Compound  Symmetry  Theory  Remark  Result
ordered Mg$_{0.25}$Cd$_{0.75}$Se$_{0.25}$S$_{0.25}$Te$_{0.5}$  Pm  r²SCAN+D4  -  hole mass (harmonic mean over directions) 0.311 m_e; energy of mixing from MgCd3Se2Te2 and MgCd3S2Te2 in the Amm2 structure 1.762 meV/atom
LuNaTe$_2$  R-3m  GGA-PBEsol  -  hole mass (harmonic mean over directions) 0.281 m_e; shear modulus (Hill average) 20.71 GPa; Young's modulus (Hill average) 51.44 GPa; elastic constant C11 70.93 GPa; elastic constant C12 18.42 GPa; elastic constant C13 19.50 GPa
Al$_3$GaScAs$_5$  Imm2  r²SCAN  -  hole mass (harmonic mean over directions) 0.497 m_e
HgSb$_2$F$_8$  C2/m  r²SCAN  -  hole mass (harmonic mean over directions) 1.852 m_e; highest zone-centre vibration of the computed cell 539.6 cm⁻¹
B2NP  I-42d  LAK  -  hole mass (harmonic mean over directions) 0.866 m_e
ordered Sn$_{0.5}$Ge$_{0.5}$Se$_{0.5}$S$_{0.25}$Te$_{0.25}$  Pm  rVV10  -  hole mass (harmonic mean over directions) 0.339 m_e; shear modulus (Hill average) 14.78 GPa; Young's modulus (Hill average) 37.43 GPa; highest zone-centre vibration of the computed cell 254.3 cm⁻¹; energy of mixing from Sn2Ge2Se3Te and Sn2Ge2S3Te in the Pm structure -2.731 meV/atom; Poisson's ratio (Hill average) 0.266
HfSc$_2$O$_5$  C2/c  GGA-PBEsol  doubtful  hole mass (harmonic mean over directions) 2.041 m_e
Pb$_3$BaS$_4$  Cmmm  r²SCAN  doubtful  hole mass (harmonic mean over directions) 0.184 m_e
SnMnF$_6$  Fm-3m  GGA-PBEsol  not the ground state; doubtful  hole mass (harmonic mean over directions) 1.879 m_e
SnCaSc$_2$O$_6$  R3  LAK  doubtful  hole mass (harmonic mean over directions) 2.995 m_e
ordered Sr$_{0.5}$Ca$_{0.5}$ZrN$_2$  P4mm  DFT-LDA  -  hole mass (harmonic mean over directions) 0.527 m_e
AlCsS$_2$  Ama2  EV93  doubtful  hole mass (harmonic mean over directions) 3.298 m_e
ZrAuPO$_5$  C2/c  HLE16  doubtful  hole mass (harmonic mean over directions) 3.651 m_e
AgYSrSeTe$_2$  Cmcm  r²SCAN+D3(BJ)-ATM  -  hole mass (harmonic mean over directions) 0.339 m_e
VGaO$_4$  Cmcm  MS-B86bl  -  hole mass (harmonic mean over directions) 1.889 m_e
BaGaAs  P3m1  DFT-LDA  doubtful: the gap is so narrow that the bands may be inverted  hole mass (harmonic mean over directions) 0.358 m_e